Computed values

HSE06 on r2SCAN geometries predicts that an O atom (bonded to 1 In, 2 Ga and 1 Zn; 2.88 Å from the defect) at an O vacancy holding one H (charge +1; as H on metal; the missing O was bonded to 2 In, 1 Ga and 1 Zn; nearest metals In at 2.0 Å, Zn at 2.1 Å, Ga at 2.2 Å, In at 2.8 Å and Zn at 3.2 Å) in amorphous InGaZnO4 (remark: such values missed their lab check; a learned potential made the glass) has a ¹⁷O quadrupole coupling C_Q (eQV_zz/h) of -2.84 MHz.